Calculated properties

At the HSE level, Co3Pt4Ni2 (C2/m) (remark: doubtful: it includes the strain energy of another functional's geometry) shows a ΔE_f of -0.37 eV atom⁻¹.
At the r2SCAN+D3(BJ) level, monoclinic CdI4Pb (C2/m, no. 12) shows a ΔE_f of -0.96 eV atom⁻¹.
At the r2SCAN+D3(BJ)-ATM level, tetragonal As3Pd4Sr2 (I-4m2, no. 119) shows a ΔE_f of -0.90 eV atom⁻¹.
At the HSE level, monoclinic Ag2Ba2S2Se (C2/m, no. 12) shows a ΔE_f of -1.37 eV atom⁻¹.
According to LDA, hexagonal GeHfIr (P63mc, no. 186) (remark: doubtful: it includes the strain energy of another functional's geometry) has a ΔE_f of -0.78 eV atom⁻¹.
According to LDA, monoclinic NiPdPt10 (Cm, no. 8) (remark: doubtful: it includes the strain energy of another functional's geometry) has a ΔE_f of 0.05 eV atom⁻¹.
At the HSE level, BaCaCoNaN (Imma) shows a ΔE_f of 0.08 eV atom⁻¹.
According to WC, orthorhombic Ag3Ca2Y4 (Amm2, no. 38) (remark: doubtful: it includes the strain energy of another functional's geometry) has a ΔE_f of -0.14 eV atom⁻¹.
At the OFR2 level, tetragonal Co3Rh (P4/mmm, no. 123) (remark: doubtful: it includes the strain energy of another functional's geometry) shows a ΔE_f of 0.07 eV atom⁻¹.
At the r²SCAN level, monoclinic GeMg2O8Sn2 (C2/m, no. 12) shows a ΔE_f of -2.08 eV atom⁻¹.
At the GGA-PBEsol level, triclinic ordered AgInTe1.75Se0.25 (P1, no. 1) shows a ΔE_f of -0.20 eV atom⁻¹.
According to GGA-PBEsol, trigonal CoFe3Mn2 (P-3m1, no. 164) has a ΔE_f of 0.10 eV atom⁻¹.
According to r²SCAN, Cs2Pb2I3Br3 (Pmc21) has a ΔE_f of -1.47 eV atom⁻¹.
According to r²SCAN, InGaAl6Sb8 (Cm) has a ΔE_f of -0.23 eV atom⁻¹.
At the HSE level, Mn2AuC (R-3m) shows a ΔE_f of 0.14 eV atom⁻¹.
At the GGA-PBEsol level, tetragonal Ni2VZn (P4/mmm, no. 123) shows a ΔE_f of -0.25 eV atom⁻¹.